First-principles data

The removal of one surface atom as Pt(g) on initially bare Pt(111), after adsorbing 3.7 Br per nm² (0.80 nm² cell) was studied in RPBE//r²SCAN+rVV10 (remark: not checked against measurements; an upper bound), where its removal energy (at the easiest site found, with any ligands taken from the surface) equals 4.86 eV. Within binary-encounter-Bethe (BEB) theory on Hartree-Fock orbitals with an ωB97M-V threshold, gaseous CuF(NH2) (name: amidofluorocopper) (remark: not checked against measurements; Hartree-Fock's electronic state may differ from DFT's) is found to have a total electron-impact ionization cross section at 100 eV of 6.12 Å², a total electron-impact ionization cross section at 200 eV of 5.90 Å², a total electron-impact ionization cross section at 500 eV of 4.19 Å² and a total electron-impact ionization cross section at 1000 eV of 2.77 Å². Within HSE06 on r²SCAN+rVV10 geometries, wurtzite GaN doped with Si (6.25% of cation sites), charge-compensated by cation vacancies (2.08% of cation sites) (zero stress, single Ga44Si3N48 SQS, lowest-energy unconstrained switching path found, 48 f.u. reversed) is found to have a computed band gap (at the transition state) of 2.52 eV. Within HSE06, substitutional Ga paired with substitutional Zn in Si (ground-state configuration in each charge state) is found to have a relaxation volume (charge 0) of 9.0 Å³, a slope of the formation energy with tensile biaxial strain in the (001) plane (charge 0, minimum over orientations) of -98 meV/%, a slope of the formation energy with tensile biaxial strain in the (001) plane (charge 0, maximum over orientations) of -54 meV/%, a slope of the formation energy with tensile strain under uniaxial stress along [110] (charge 0, minimum over orientations) of -106 meV/% and a slope of the formation energy with tensile strain under uniaxial stress along [110] (charge 0, maximum over orientations) of 14 meV/%. BH2N(C(CH3)(NCH3))(CH3)/Ni(111) was studied in rev-vdW-DF2 (remark: this method missed its lab check on binding energies), where its harmonic free energy of adsorption at 10 Pa (200 °C) equals -0.81 eV, its harmonic free energy of adsorption at 10 Pa (300 °C) equals -0.48 eV and its harmonic free energy of adsorption at 10 Pa (400 °C) equals -0.17 eV. The antiphase boundary with (110) as its boundary plane in GaSb in F-43m (2% in-plane biaxial tension (strain)) was studied in r²SCAN (remark: not checked against measurements), where its fault energy equals 182 mJ/m². antipolar Pbca HfO2 co-doped with 3.12% Al and 3.12% Sc on the cation sublattice and charge-compensated by 1.56% vacancies on the O sublattice (fully relaxed, single Hf30AlScO63 SQS) was studied in r²SCAN (remark: not checked against measurements), where its energy relative to the polar Pca21 phase equals -11.1 meV per formula unit. Within r²SCAN+rVV10, an unsupported 6-cation-layer (011) slab cleaved from ferroelectric o-HfO2 (Pca21) (c as polar axis, F⁻ bound to the positive polar surface and F on O sites of the negative one, areal density 1 per 37 Å² each) (remark: not checked against measurements) is found to have a surface energy (mean of both faces, relative to the crystal and free HF and H2O at 0 K) of 1.27 J/m2, an energy relative to the bulk monoclinic (P21/c) phase and free HF and H2O at 0 K of 534.4 meV per cation, an energy of the crystal that it was cut from relative to the bulk monoclinic (P21/c) phase of 44.8 meV per cation, an energy change from the bare film (per pair of charges put on the faces, taking up HF and giving off H2O, negative if favorable) of -4.453 eV, a vacuum level at the polarization's positive face minus that at its negative face of 1.96 eV and a change in ionisation energy from the bare film (from the bulk band edge, mean of both faces) of 1.04 eV.